DFT results

Calculations on a free-standing (001) film of 6 cation layers cut from antipolar orthorhombic (Pbca) ZrO2 (indexed on a 10.1 × 5.3 × 5.1 Å cell, bare, doped with 1 Si for Zr per 53 Å² cell, dopants in the middle layers) with LDA on r²SCAN+rVV10 geometries (remark: not checked against measurements) yield a ΔE_sol (reactant α-cristobalite, product m-ZrO2) of 2.070 eV per Si and an absolute change in vacuum-level offset upon doping of 0.23 eV.